Calculated properties

Within B2GP-PLYP-D3(BJ)//ωB97X-D3(BJ), the electron-attachment-induced fragmentation of vapor-phase IrF2(NH2) into IrF(NH2)⁻ and neutral F (remark: not checked against measurements) is found to have a thermodynamic threshold (T = 0 K) of 1.90 eV. Al8Mo3 with an amorphous structure (amorphized by a melt-quench cycle) was studied in r²SCAN on PBEsol geometries (remark: a learned potential made the glass), where its N(EF) equals 0.41 states/(eV atom) and its energy above the C2/m crystal equals 0.308 eV/atom.